With PBE+D3, we obtain for Al_Ge in GeCu2O4 (No. 70) (1 out of 4) a density of electronic states g(E) within roughly 0.4 eV on either side of the Fermi level of 0.488 states/eV per atom. Measurements on NbN (phase not stated) find a work function of 3.92 eV. Calculations on the WC-type niobium(III) nitride (11-20) surface (5.9 Å thin film) with DFT-PBEsol yield a work function of 4.09 eV.